Formula; Symmetry; Case; Functional; Remark; Result
SrTm₂O₄; Pnma; (100) slab, outermost layer half a plane of Sr, subsurface O, O, Tm₂O, O, O, Tm₂O, O, O, 2 Sr and O, from the bulk band edges; r²SCAN; 4f levels left out; conduction band minimum below the vacuum level -0.2 eV
B20 CoSi; -; dilute solid solution of palladium; r²SCAN; it replaces Co; volume change ΔV 6.3 Å³ per solute atom